We ran r2SCAN+rVV10 on the band of the antisymmetric N-H stretch of NH2 bonded to Ge (one mode per cell) at the reacting site after the step NH3(g) → NH2* + H* (at neighbouring atoms of two dimers in one row (bare Ge and bare Ge)) on silicon (001) (clean, 2x1 reconstruction) (2.4 nm² cell) (remark: not checked against measurements; the product may have lower forms) and found that its out-of-plane IR intensity per cell is 2.2 km/mol. When the band of the O-C stretch of CH bonded to two C and O (mixed with the C-C stretch of CH3 bonded to C; one mode per cell) at the reacting site after the step AlMe2(OiPr) → AlMe(OiPr)* + Me* on bare molybdenum (110) substrate (1.1 nm² cell) is calculated with r2SCAN+rVV10 (remark: not checked against measurements; the product may have lower forms), the out-of-plane IR intensity per cell is 15 km/mol. When the band of the bend of OH bonded to Hf and Si (mixed with the Si-O stretch of O bonded to Hf and Si; 2 modes per cell) at the reacting site after the step O-HfBr3* + NH3 → O-HfBr2(NH2)* + HBr (earlier: HfBr4 binds at O-H and loses Br as HBr) on OH-terminated α-cristobalite SiO<sub>2</sub>(101) with 4.9 single Si-OH groups per nm² (1.6 nm² cell) is calculated with rev-vdW-DF2 (remark: not checked against measurements; the product may have lower forms), the out-of-plane IR intensity per cell is 500 km/mol. When the band of the scissor of NH2 bonded to Si (one mode per cell) at the reacting site after the step N-HfCl3* + N2H4 → N-HfCl2(NHNH2)* + HCl (earlier: HfCl4 binds at N-H and loses Cl as HCl) on NH<sub>2</sub>/NH-terminated β-Si<sub>3</sub>N<sub>4</sub>(0001) (6.0 NH<sub>2</sub> nm⁻², 6.0 NH nm⁻²) (1.5 nm² cell) is calculated with DFT-PBEsol (remark: not checked against measurements; the product may have lower forms), the out-of-plane IR intensity per cell is 13 km/mol. When the band of the bend of OH bonded to Ga and In (the 4th highest in wavenumber of 5 such; one mode per cell) at the reacting site after the step O-SiH2(NEt2)* + H2O → O-SiH2(OH)* + HNEt2 (earlier: SiH2(NEt2)2 binds at O-H and loses NEt2 as HNEt2) on a-InGaZnO<sub>4</sub> surface at a coverage of 6.9 OH/nm² (1.2 nm² cell) is calculated with DFT-PBEsol (remark: not checked against measurements; one small patch, and a learned potential made the glass; the product may have lower forms), the out-of-plane IR intensity per cell is 6.8 km/mol. When the band of the antisymmetric Mo-F stretch of F bonded to Mo (mixed with the bend of OH bonded to two Al; the higher in wavenumber of 2 such; 2 modes per cell) at the reacting site after the step O-H* + MoF6 → O-MoF5* + HF on hydroxylated α-Al<sub>2</sub>O<sub>3</sub>(0001) with a bridging OH density of 15.3 nm⁻² (1.4 nm² cell) is calculated with DFT-PBEsol (remark: not checked against measurements; the product may have lower forms; less sure, as it couples to atoms that were held; rough, from few k-points), the I<sub>IR</sub> per cell (in-plane, x + y) is 590 km/mol. We ran rev-vdW-DF2 on the band of the antisymmetric Si-Cl stretch of Cl bonded to Si (one mode per cell) at the reacting site after the step SiCl4 → SiCl3* + Cl* on clean monoclinic HfO<sub>2</sub>(-111) surface (1.3 nm² cell) (remark: not checked against measurements; the product may have lower forms) and found that its out-of-plane IR intensity per cell is 6.7 km/mol. When the band of the rock of CH2 bonded to C and Zn (one mode per cell) at the reacting site after the step ZnEt2 → ZnEt* + Et* on bare ruthenium (0001) substrate (1.0 nm² cell) is calculated with DFT-PBEsol (remark: not checked against measurements; the product may have lower forms), the out-of-plane IR intensity per cell is 0.0 km/mol. We ran rev-vdW-DF2 on the band of the antisymmetric C-H stretch of CH3 bonded to Si (6 modes per cell) at the reacting site after the step SiMe3(NMe2) → SiMe3* + NMe2* on clean monoclinic ZrO<sub>2</sub>(-111) surface (1.3 nm² cell) (remark: not checked against measurements; the product may have lower forms) and found that its out-of-plane IR intensity per cell is 22 km/mol. When the band of the symmetric Ir-O stretch of OH bonded to two Ir (one mode per cell) at the reacting site after the step RuCp2 → C10H9Ru* + H* (RuCp2 dissociates at a C-H bond of a ring) on iridium(111) carrying a quarter monolayer of oxygen in fcc hollows, (2×2) (1.0 nm² cell) is calculated with r2SCAN+rVV10 (remark: not checked against measurements; the product may have lower forms), the out-of-plane IR intensity per cell is 3.4 km/mol.